Simulation summary

We ran r²SCAN+rVV10 on the etch step (*O)3SiF + HCl(g) → (*O)2SiClF + *OH (HCl breaking the Si-O back bond) on α-cristobalite SiO2(101) with 4.9 F per nm² (1.63 nm² cell) (remark: this method missed its lab check on barriers) and found that its E(TS) − E(adsorbed reactants) is 1.46 eV, its TS energy relative to isolated reactants is 1.25 eV, its activation energy of the reverse reaction is 0.52 eV and its largest energy rise from any state to a later one on the reaction profile (overall barrier) is 1.46 eV.
We ran HSE06-D3(BJ)//r²SCAN+rVV10 on the etch step (*Si)SiH2F + HF(g) + H2O(g) → *SiH + H2O(g) + SiH2F2(g) (HF breaking the last Si-Si back bond, with H2O as the proton's relay) on Si(111), with one H on each top Si atom (1.15 nm² cell) (remark: r2SCAN+rVV10 missed its lab check on barriers) and found that its E(TS) − E(adsorbed reactants) is 1.08 eV, its TS energy relative to isolated reactants is 0.31 eV and its energy barrier for the back reaction from the adsorbed product complex is 1.80 eV.